Calculated properties

Compound, Case, Functional, Remark, BE(Ir 4f7/2) relative to the Fermi edge with single-line experimental calibration [eV], Iridium 4f7/2 core-electron binding energy shift (ΔCEBE) from the same level in the substrate [eV], Initial-state part of BE(Ir 4f7/2) − BE(substrate Ir 4f7/2) [eV], Ir 4f7/2 core-level shift from the substrate line (final-state part only) [eV]
bare Ir(111), "surface Ir atom (bonded to 9 Ir, and to As of the adsorbate; 0.1 Å above the adsorbate-free surface's top heavy atom) beside intact adsorbed AsH3, coverage 0.98 per nm²", r2SCAN ΔSCF on r2SCAN+rVV10 geometries, "its lab check passed, but had no case like this; at best metastable, as a reacted form is lower", 60.69, -0.12, -0.30, 0.18